Calculated properties

Crystal  Functional  Remark  Result
Rb<sub>2</sub>S(110) on K<sub>2</sub>Se(110), coincidence cell 2  r2SCAN+rVV10  -  work of separation 0.659 J/m²; shortest distance across 3.23 Å; interface dipole -0.640 eV
BaZnF<sub>4</sub>(010) on Zn<sub>2</sub>SnO<sub>4</sub>(010) [spinel (110)]  r2SCAN+rVV10  -  work of separation 1.25 J/m²; shortest distance across 2.20 Å; interface dipole -1.58 eV
Y<sub>3</sub>TaO<sub>7</sub>(110) on SnSe(100) [Pnma]  r2SCAN+rVV10  -  work of separation 0.640 J/m²; shortest distance across 2.14 Å; interface dipole -0.536 eV
Fm-3m LiF(100) on I-42m Cu2WS4(001)  r2SCAN+rVV10  -  work of separation 0.241 J/m²; shortest distance across 2.90 Å; interface dipole -0.0872 eV
MgBr<sub>2</sub>(0001) on CuAlS<sub>2</sub>(110)  r2SCAN+rVV10  -  work of separation 0.176 J/m²; shortest distance across 3.48 Å; interface dipole -0.0642 eV
LaOF(001) on SrTiN<sub>2</sub>(001)  r2SCAN+rVV10  -  work of separation 1.42 J/m²; shortest distance across 2.30 Å; interface dipole 1.82 eV
Cr<sub>2</sub>AlC(10-10) on RuO<sub>2</sub>(100)  r2SCAN+rVV10  -  work of separation 2.60 J/m²; shortest distance across 1.74 Å; contact potential -1.37 eV
Zr<sub>5</sub>Ge<sub>3</sub>(10-10) on ThO<sub>2</sub>(110), coincidence cell 2  r2SCAN+rVV10  this method failed a lab check: work of separation  work of separation 1.90 J/m²
Im-3m W(111) on P63/mmc BN(0001)  r2SCAN+rVV10  this method failed a lab check: work of separation  work of separation 0.467 J/m²
Al(111) on Tl<sub>2</sub>O(0001)  r2SCAN+rVV10  this method failed a lab check: work of separation  work of separation 0.510 J/m²
ε-GaSe(0001) on TlInS<sub>2</sub>(0001)  r2SCAN+rVV10  -  work of separation 0.198 J/m²; shortest distance across 3.74 Å; interface dipole 0.0924 eV
P6/mmm YCu5(0001) on F-43m GaSb(111)A  r2SCAN+rVV10  this method failed a lab check: work of separation  work of separation 2.09 J/m²
F-43m GaP(110) on R-3 Y6WO12(10-11), fit 2  r2SCAN+rVV10  -  work of separation 1.03 J/m²; shortest distance across 1.85 Å; interface dipole 1.15 eV
SnTe(110) on Ge(110), coincidence cell 2  r2SCAN+rVV10  -  work of separation 0.889 J/m²; shortest distance across 2.70 Å; interface dipole -0.458 eV
Fm-3m Xe(111) on Pmn21 Ag3PS4(010)  r2SCAN+rVV10  -  work of separation 0.179 J/m²; shortest distance across 3.85 Å; interface dipole -0.206 eV
InSe(0001) [P-6m2] on RbLuS<sub>2</sub>(0001)  r2SCAN+rVV10  -  work of separation 0.249 J/m²; shortest distance across 3.68 Å; interface dipole 2.48 eV
tetragonal MoO<sub>2</sub>(100) on Rh(110)  r2SCAN+rVV10  -  work of separation 2.07 J/m²; shortest distance across 1.95 Å; contact potential 1.80 eV
Pm-3m KTaO3(100) on Pm-3m BaSnO3(100)  r2SCAN+rVV10  -  work of separation 1.22 J/m²; shortest distance across 2.06 Å; interface dipole -2.23 eV
Ir(111) on PdCu<sub>3</sub>(111)  r2SCAN+rVV10  -  work of separation 4.23 J/m²; shortest distance across 2.63 Å; contact potential 0.712 eV
FeNi<sub>3</sub>(100) on Th(100)  r2SCAN+rVV10  -  work of separation 4.01 J/m²; shortest distance across 2.76 Å; contact potential 1.22 eV
SnO<sub>2</sub>(101) on Mg<sub>2</sub>PN<sub>3</sub>(100)  r2SCAN+rVV10  -  work of separation 2.40 J/m²; shortest distance across 1.90 Å; interface dipole 3.21 eV
SrF<sub>2</sub>(110) on SrP(10-10)  r2SCAN+rVV10  -  work of separation 0.837 J/m²; shortest distance across 2.40 Å; interface dipole -1.74 eV
PbF<sub>2</sub>(110) on BiSe<sub>2</sub>(100)  r2SCAN+rVV10  -  work of separation 0.614 J/m²; shortest distance across 2.33 Å; interface dipole -0.923 eV
BaSnO<sub>3</sub>(100) on Ba<sub>3</sub>In<sub>2</sub>O<sub>6</sub>(001)  r2SCAN+rVV10  -  work of separation 3.01 J/m²; shortest distance across 2.02 Å; interface dipole 1.12 eV
hexagonal GaN(10-10) on MgCN<sub>2</sub>(01-12), coincidence cell 2  r2SCAN+rVV10  -  work of separation 0.785 J/m²; shortest distance across 2.03 Å; interface dipole 0.827 eV
In<sub>2</sub>O<sub>3</sub>(110) on cubic ZrO<sub>2</sub>(110)  r2SCAN+rVV10  -  work of separation 2.92 J/m²; shortest distance across 2.09 Å; interface dipole 0.271 eV
Fm-3m CaO(100) on P21/c HfO2(10-1), fit 2  r2SCAN+rVV10  -  work of separation 1.51 J/m²; shortest distance across 2.08 Å; interface dipole -2.05 eV
Fm-3m TaN(100) on Pna21 BeSiN2(010)  r2SCAN+rVV10  this method failed a lab check: work of separation  work of separation 2.43 J/m²
AuSn(10-10) on perovskite CaSnO<sub>3</sub>(010)  r2SCAN+rVV10  this method failed a lab check: work of separation  work of separation 1.14 J/m²
SrTe(100) on BaZrO<sub>3</sub>(100)  r2SCAN+rVV10  -  work of separation 0.640 J/m²; shortest distance across 2.64 Å; interface dipole 0.995 eV
SrTiO<sub>3</sub>(110) on cubic GaN(110)  r2SCAN+rVV10  -  work of separation 1.52 J/m²; shortest distance across 1.85 Å; interface dipole -0.845 eV
LaS(100) on LaSe(100), coincidence cell 2  r2SCAN+rVV10  -  work of separation 0.725 J/m²; shortest distance across 3.00 Å; contact potential -0.239 eV